crystal; functional; remark; log10 of the reaction probability per collision (100 °C, high-pressure limit); log10 of the reaction probability per collision (200 °C, high-pressure limit); log10 of the reaction probability per collision (300 °C, high-pressure limit); log10 of the reaction probability per collision (400 °C, high-pressure limit)
gas-phase formation of SiCl(NH2)3 and HCl from SiCl2(NH2)2 and NH3 by protonolysis; transition-state theory with Eckart tunneling on ωB97M-V//ωB97X-D3(BJ); this method missed its lab check on rates; -6.3; -5.9; -5.7; -5.6